{"compound": "Magnéli phase V4O7(011)", "method": "r²SCAN", "electron work function [eV]": 4.3}
{"compound": "tetragonal Mn2B(112)", "space_group": "No. 140", "method": "r²SCAN", "electron work function [eV]": 4.0}
{"compound": "Ti6Al2C", "space_group": "P-3m1", "system": "(10-10) surface", "method": "r²SCAN", "electron work function [eV]": 4.3}
{"compound": "tetragonal NaAu4In2(103)", "space_group": "No. 139", "method": "r²SCAN", "electron work function [eV]": 4.1}
{"compound": "orthorhombic Fe2CuGe2(001)", "space_group": "No. 62", "method": "r²SCAN", "electron work function [eV]": 4.8}
{"compound": "tetragonal Y3U2Ru4(109)", "space_group": "No. 139", "method": "r²SCAN", "electron work function [eV]": 3.5}
{"compound": "monoclinic Ta2NiAs(012)", "space_group": "No. 11", "system": "non-spin-polarized", "method": "r2SCAN+rVV10", "electron work function [eV]": 4.4}
{"compound": "tetragonal TaCo2B2(114)", "space_group": "No. 139", "system": "non-spin-polarized", "method": "r²SCAN", "electron work function [eV]": 4.6}